DFT results

Within HSE06, SrCaHgGe (I-4m2) is found to have an energy of mixing from Sr2HgGe and Ca2HgGe in the Fm-3m structure of 8.986 meV/atom.
Within MS-B86bl, tetragonal Sr3CaHg2Ge2 (P-4m2, No. 115) is found to have an energy of mixing from Sr2HgGe and Ca2HgGe in the Fm-3m structure of 8.161 meV/atom.